DFT results

At the r2SCAN+rVV10 level, NaPbIn2I6 (sodium lead indium iodide) (R3) shows an orbital-resolved DOS at E_F for Pb 6s (eV⁻¹ per Pb atom) of 0.014, an orbital-resolved DOS at E_F for Pb 6p (eV⁻¹ per Pb atom) of 0.088, an orbital-resolved DOS at E_F for In 5s (eV⁻¹ per In atom) of 0.69, an orbital-resolved DOS at E_F for In 5p (eV⁻¹ per In atom) of 0.060 and an orbital-resolved DOS at E_F for I 5p (eV⁻¹ per I atom) of 0.25.
At the r2SCAN level, PbGd2F8 (lead gadolinium fluoride) (C2/m) shows a calculated band gap E_g of 6.17 eV.